Calculated properties

formula  symmetry  theory  remark  mixing enthalpy with respect to Pmm2 In$_{5}$As$_{3}$S$_{3}$ and Pmm2 In$_{5}$As$_{3}$O$_{3}$ [meV/atom]
orthorhombic In$_{5}$As$_{3}$SO$_{2}$  Pmm2, #25  r²SCAN  doubtful: the cell and its end members may not have kept one structure  27.40